{"formula": "atomic Pd(ads) on the Pd/Si-terminated (0001) plane of Fe2P-type Pd2Si", "case": "ideal cut, lowest-energy termination", "xc": "r2SCAN", "remark": "this method missed its lab check on pure metals' adatoms; the crystal distorts easily, so it may depend on the cell", "migration barrier [eV]": 0.50, "diffusion activation energy Q = E_f + Em, stoichiometric crystal at 300 °C [eV]": 1.17}
{"formula": "OH-terminated amorphous InGaZnO4 (6.9 OH nm⁻²)", "case": "surface Ga atom (bonded to 4 O, and to N of the adsorbate; 0.8 Å below the adsorbate-free surface's top heavy atom) beside intact adsorbed Ti(NMe2)4, coverage 0.86 per nm²", "xc": "r2SCAN on r2SCAN+rVV10 geometries", "remark": "one small patch, and a learned potential made the glass; the surface is metastable, as it has a lower form", "Q_Bader of Ga (ground state) [e]": 1.89, "Bader atomic charge q(Ga) in the core-hole final state, hole charge counted [e]": 2.26}